{"formula": "VMo", "sg": "Pm-3m", "case": "Hf substituting for V, 1 in 16", "xc": "TM", "substitution energy E_sub [eV]": 0.80}
{"formula": "CdHg3Zn4Te8", "sg": "Pmm2", "case": "In substituting for Hg (site 2 of 2), 1 in 6", "xc": "HSE06 hybrid DFT", "remark": "doubtful: it includes the strain energy of another functional's geometry", "substitution energy E_sub [eV]": 0.55}
{"formula": "Ga3 Ir4 V1", "sg": "C2/m, #12", "case": "point defect Cd_Ga (next to 8 Ir and 4 V), site fraction 1/12", "xc": "PET-OMat-S (machine-learned potential)", "substitution energy E_sub [eV]": 1.46}
{"formula": "InGa3PSb3", "sg": "R3m", "case": "Ge substituting for Ga, 1 in 12", "xc": "r2SCAN meta-GGA", "substitution energy E_sub [eV]": 1.25}